Computed values

r²SCAN+rVV10 run on amorphous Ge50Si11S39 (remark: a learned potential made the glass) finished: average Ge Born effective charge Z* = 0.83 e, average S Born effective charge Z* = -1.82 e, average Si Born effective charge Z* = 2.76 e
r²SCAN+rVV10 run on melt-quenched amorphous TiO2–Al2O3 (75 mol% TiO2, 25 mol% Al2O3) (remark: a learned potential made the glass) finished: average Al Born effective charge Z* = 3.18 e, average O Born effective charge Z* = -2.29 e, average Ti Born effective charge Z* = 4.76 e
r²SCAN+rVV10 run on amorphous Zr57Hf33Nb10 oxide (remark: a learned potential made the glass) finished: average Hf Born effective charge Z* = 5.09 e, average Nb Born effective charge Z* = 5.72 e, average O Born effective charge Z* = -2.54 e, average Zr Born effective charge Z* = 5.19 e
r²SCAN+rVV10 run on melt-quenched amorphous Ta2O5-Nb2O5 (molar ratio 59:41) (remark: a learned potential made the glass) finished: average Nb Born effective charge Z* = 6.20 e, average O Born effective charge Z* = -2.51 e, average Ta Born effective charge Z* = 6.32 e
r²SCAN+rVV10 run on melt-quenched amorphous SiO2–P2O5–MgO (76.8 mol% SiO2, 8.1 mol% P2O5, 15.1 mol% MgO) (remark: a learned potential made the glass) finished: average Mg Born effective charge Z* = 2.03 e, average O Born effective charge Z* = -1.60 e, average P Born effective charge Z* = 3.45 e, average Si Born effective charge Z* = 3.22 e
r²SCAN+rVV10 run on amorphous Si57Sr22Zr15Al6 oxide (remark: a learned potential made the glass) finished: average Al Born effective charge Z* = 2.71 e, average O Born effective charge Z* = -1.83 e, average Si Born effective charge Z* = 3.23 e, average Sr Born effective charge Z* = 2.47 e, average Zr Born effective charge Z* = 4.49 e
r²SCAN+rVV10 run on melt-quenched amorphous As50Se33Ga17 (remark: a learned potential made the glass) finished: average As Born effective charge Z* = 0.33 e, average Ga Born effective charge Z* = 2.59 e, average Se Born effective charge Z* = -1.81 e
r²SCAN+rVV10 run on melt-quenched amorphous Se48As24Ga14Sb14 (remark: a learned potential made the glass) finished: average As Born effective charge Z* = 0.54 e, average Ga Born effective charge Z* = 2.57 e, average Sb Born effective charge Z* = 2.65 e, average Se Born effective charge Z* = -1.77 e
r²SCAN+rVV10 run on melt-quenched amorphous B0.45Si0.32Zr0.23O1.29N0.32 (remark: a learned potential made the glass) finished: average B Born effective charge Z* = 2.26 e, average N Born effective charge Z* = -2.18 e, average O Born effective charge Z* = -1.91 e, average Si Born effective charge Z* = 3.45 e, average Zr Born effective charge Z* = 4.62 e
r²SCAN+rVV10 run on melt-quenched amorphous Ta2O5–ZrO2 (39.9 mol% Ta2O5, 60.1 mol% ZrO2) (remark: a learned potential made the glass) finished: average O Born effective charge Z* = -2.54 e, average Ta Born effective charge Z* = 6.07 e, average Zr Born effective charge Z* = 5.45 e
r²SCAN+rVV10 run on amorphous Ca40Si38Al22 oxynitride with 33% N (remark: a learned potential made the glass) finished: average Al Born effective charge Z* = 2.58 e, average Ca Born effective charge Z* = 2.37 e, average N Born effective charge Z* = -2.25 e, average O Born effective charge Z* = -1.95 e, average Si Born effective charge Z* = 2.92 e
r²SCAN+rVV10 run on amorphous Si55B23Al22 oxide (remark: a learned potential made the glass; the cells have voids) finished: average Al Born effective charge Z* = 2.63 e, average B Born effective charge Z* = 2.21 e, average O Born effective charge Z* = -1.61 e, average Si Born effective charge Z* = 3.20 e
r²SCAN+rVV10 run on melt-quenched amorphous SiO2–Li2O–B2O3 (67.5 mol% SiO2, 21.9 mol% Li2O, 10.6 mol% B2O3) (remark: a learned potential made the glass) finished: average B Born effective charge Z* = 2.22 e, average Li Born effective charge Z* = 1.05 e, average O Born effective charge Z* = -1.60 e, average Si Born effective charge Z* = 3.13 e
r²SCAN+rVV10 run on melt-quenched amorphous Ta2O5–TiO2 (33.3 mol% Ta2O5, 66.7 mol% TiO2) (remark: a learned potential made the glass) finished: average O Born effective charge Z* = -2.60 e, average Ta Born effective charge Z* = 6.50 e, average Ti Born effective charge Z* = 5.14 e
r²SCAN+rVV10 run on melt-quenched amorphous Al0.88Si0.12O0.62N0.62 (remark: a learned potential made the glass) finished: average Al Born effective charge Z* = 2.69 e, average N Born effective charge Z* = -2.34 e, average O Born effective charge Z* = -2.03 e, average Si Born effective charge Z* = 3.00 e
r²SCAN+rVV10 run on melt-quenched amorphous Al2O3–BaO–B2O3 (40.7 mol% Al2O3, 51.9 mol% BaO, 7.4 mol% B2O3) (remark: a learned potential made the glass) finished: average Al Born effective charge Z* = 2.54 e, average B Born effective charge Z* = 2.10 e, average Ba Born effective charge Z* = 2.60 e, average O Born effective charge Z* = -1.90 e
r²SCAN+rVV10 run on melt-quenched amorphous SiO2-ZrO2-TiO2 (molar ratio 55:25:20) (remark: a learned potential made the glass) finished: average O Born effective charge Z* = -2.01 e, average Si Born effective charge Z* = 3.57 e, average Ti Born effective charge Z* = 4.34 e, average Zr Born effective charge Z* = 4.74 e
r²SCAN+rVV10 run on amorphous Mg29Zn29Ga23Hf19 oxide (remark: a learned potential made the glass) finished: average Ga Born effective charge Z* = 2.83 e, average Hf Born effective charge Z* = 4.64 e, average Mg Born effective charge Z* = 2.07 e, average O Born effective charge Z* = -2.09 e, average Zn Born effective charge Z* = 2.06 e
r²SCAN+rVV10 run on melt-quenched amorphous Si0.71Ca0.29O0.44N0.85 (remark: a learned potential made the glass) finished: average Ca Born effective charge Z* = 2.42 e, average N Born effective charge Z* = -2.36 e, average O Born effective charge Z* = -2.02 e, average Si Born effective charge Z* = 3.07 e
r²SCAN+rVV10 run on melt-quenched amorphous Se81S10Ge9 (remark: a learned potential made the glass) finished: average Ge Born effective charge Z* = 2.40 e, average S Born effective charge Z* = -0.75 e, average Se Born effective charge Z* = -0.18 e
r²SCAN+rVV10 run on melt-quenched amorphous SnO2–ZnO–MgO (57 mol% SnO2, 27 mol% ZnO, 16 mol% MgO) (remark: a learned potential made the glass) finished: average Mg Born effective charge Z* = 2.12 e, average O Born effective charge Z* = -2.04 e, average Sn Born effective charge Z* = 3.98 e, average Zn Born effective charge Z* = 2.18 e
r²SCAN+rVV10 run on melt-quenched amorphous HfO2–La2O3 (77.3 mol% HfO2, 22.7 mol% La2O3) (remark: a learned potential made the glass) finished: average Hf Born effective charge Z* = 4.84 e, average La Born effective charge Z* = 4.25 e, average O Born effective charge Z* = -2.55 e
r²SCAN+rVV10 run on melt-quenched amorphous HfO2–TiO2–ZnO (67 mol% HfO2, 27 mol% TiO2, 6 mol% ZnO) (remark: a learned potential made the glass) finished: average Hf Born effective charge Z* = 5.12 e, average O Born effective charge Z* = -2.50 e, average Ti Born effective charge Z* = 4.78 e, average Zn Born effective charge Z* = 2.32 e
r²SCAN+rVV10 run on melt-quenched amorphous In2O3-Ga2O3 (29 mol% Ga2O3, balance In2O3) (remark: a learned potential made the glass) finished: average Ga Born effective charge Z* = 2.97 e, average In Born effective charge Z* = 3.23 e, average O Born effective charge Z* = -2.10 e